DFT results

* rhombohedral Ru3 Si2 V3 in No. 160: r²SCAN absorption of a small sphere in water (400 to 700 nm) 6.5 μm²/μm³, absorption of a small sphere in water (700 to 1350 nm) 2.3 μm²/μm³
* orthorhombic Au1 Ge1 Si2 Sr2 in No. 69: r²SCAN absorption of a small sphere in water (400 to 700 nm) 11 μm²/μm³, absorption of a small sphere in water (700 to 1350 nm) 5.8 μm²/μm³
* cubic Pt1 Sb1 Ta6 in No. 200: r²SCAN absorption of a small sphere in water (400 to 700 nm) 11 μm²/μm³, absorption of a small sphere in water (700 to 1350 nm) 3.3 μm²/μm³
* orthorhombic Ba1 Pt1 Sn4 in No. 63: r²SCAN absorption of a small sphere in water (400 to 700 nm) 16 μm²/μm³, absorption of a small sphere in water (700 to 1350 nm) 4.2 μm²/μm³
* tetragonal Pt1 Rh1 Ta2 in No. 139: r²SCAN absorption of a small sphere in water (400 to 700 nm) 12 μm²/μm³, absorption of a small sphere in water (700 to 1350 nm) 5.7 μm²/μm³
* monoclinic ordered Ta2.5Nb2.5Rh in No. 12: r²SCAN absorption of a small sphere in water (400 to 700 nm) 13 μm²/μm³, absorption of a small sphere in water (700 to 1350 nm) 2.8 μm²/μm³
* tetragonal Ca5 Pd1 Pt2 in No. 140: r²SCAN absorption of a small sphere in water (400 to 700 nm) 29 μm²/μm³, absorption of a small sphere in water (700 to 1350 nm) 7.9 μm²/μm³
* tetragonal Cu1 Mn2 Pt5 in No. 139: r²SCAN absorption of a small sphere in water (400 to 700 nm) 11 μm²/μm³, absorption of a small sphere in water (700 to 1350 nm) 4.9 μm²/μm³
* SrAu2Ge2 in P4/nmm: r²SCAN absorption of a small sphere in water (400 to 700 nm) 23 μm²/μm³, absorption of a small sphere in water (700 to 1350 nm) 6.2 μm²/μm³
* orthorhombic La3 Pt2 Si3 in No. 63: r²SCAN absorption of a small sphere in water (400 to 700 nm) 16 μm²/μm³, absorption of a small sphere in water (700 to 1350 nm) 6.7 μm²/μm³
* tetragonal Ag1 Ba1 Pd1 Sb2 in No. 129: r²SCAN+rVV10 absorption of a small sphere in water (400 to 700 nm) 23 μm²/μm³, absorption of a small sphere in water (700 to 1350 nm) 7.9 μm²/μm³
* PtCuAgIn in F-43m: r²SCAN absorption of a small sphere in water (400 to 700 nm) 36 μm²/μm³, absorption of a small sphere in water (700 to 1350 nm) 1.4 μm²/μm³
* YCu6Au6 in Immm: r²SCAN absorption of a small sphere in water (400 to 700 nm) 22 μm²/μm³, absorption of a small sphere in water (700 to 1350 nm) 2.8 μm²/μm³
* tetragonal Cu4 Pd5 W1 in No. 123: r²SCAN absorption of a small sphere in water (400 to 700 nm) 15 μm²/μm³, absorption of a small sphere in water (700 to 1350 nm) 4.1 μm²/μm³
* hexagonal Rh1 Sc1 Sn1 in No. 189: r²SCAN absorption of a small sphere in water (400 to 700 nm) 11 μm²/μm³, absorption of a small sphere in water (700 to 1350 nm) 5.2 μm²/μm³
* orthorhombic Ga6 In1 Mg6 in No. 71: r²SCAN absorption of a small sphere in water (400 to 700 nm) 6.6 μm²/μm³, absorption of a small sphere in water (700 to 1350 nm) 1.2 μm²/μm³